| Formula | Symmetry | Case | Functional | Result |
|---|---|---|---|---|
| ScGaO₃ | R3, #146 | - | r²SCAN | unit-cell edge length a 5.151 Å; cell length c 14.71 Å |
| BaMg₂Ga₆ | Immm, #71 | Sr_Ba, 1 out of 4 | r²SCAN | unit-cell edge length a 4.312 Å; b-axis length 7.533 Å; cell length c 12.03 Å; ⟨d⟩ from the doped site to its 12 NNs 3.422 Å; volume change per atom -1.411 % |
| Pt₉Sn₂Sb | P4/mmm, #123 | Fe_Pt (site 2 of 4), 1 out of 18 | PBEsol | unit-cell edge length a 4.009 Å; cell length c 11.99 Å; ⟨d⟩ from the doped site to its 12 NNs 2.792 Å; volume change per atom -0.762 % |
| Ti3Si2 | P4/mbm | W substituting for Ti (4-fold site), 1 in 18 | r²SCAN | unit-cell edge length a 6.646 Å; cell length c 3.401 Å; ⟨d⟩ from the doped site to its 4 NNs 2.626 Å; volume change per atom -0.697 % |
| Si₈CGe₇ | Pm, #6 | Al_Si (site 3 of 8), 1 out of 16 | r²SCAN | unit-cell edge length a 6.636 Å; b-axis length 3.822 Å; cell length c 12.75 Å; ⟨d⟩ from the doped site to its 4 NNs 2.395 Å; volume change per atom 0.673 % |
| Rb2SiH5F | I4mm | - | r²SCAN | unit-cell edge length a 5.750 Å; cell length c 8.276 Å |
| ZnSnAsSb | Cc, #9 | - | PBEsol | unit-cell edge length a 8.562 Å; b-axis length 8.563 Å; cell length c 7.408 Å; mass density 5.692 g/cc; average nearest-neighbour interatomic distance 2.538 Å; β (conventional cell) 125.1 deg |
| Y3ZnAl2 | P-3m1 | - | r²SCAN | unit-cell edge length a 5.080 Å; cell length c 12.44 Å; mass density 4.612 g/cc; average nearest-neighbour interatomic distance 3.090 Å; smallest interatomic separation 3.084 Å |
| SrCdSbBr | C2/m, #12 | - | PBEsol | unit-cell edge length a 8.147 Å; b-axis length 4.707 Å; cell length c 13.42 Å; mass density 5.296 g/cc; average nearest-neighbour interatomic distance 2.957 Å; avg. distance from Sr to its 6 NNs 3.201 Å |
| Hf₆PdAs₂ | P31m, #157 | Zr_Hf (4-fold site), 1 out of 18 | r²SCAN | unit-cell edge length a 7.499 Å; cell length c 3.588 Å; ⟨d⟩ from the doped site to its 4 NNs 2.744 Å; volume change per atom 0.244 % |
| elpasolite Rb₂NaAlF₆ | Fm3̄m, #225 | vanadium atom occupying an Al lattice site, 1 out of 4 | r²SCAN | unit-cell edge length a 8.303 Å; ⟨d⟩ from the doped site to its 6 NNs 1.942 Å; volume change per atom 1.597 % |
| Zr₅Te₆ | P3̄m1, #164 | - | r²SCAN | unit-cell edge length a 11.82 Å; cell length c 7.150 Å |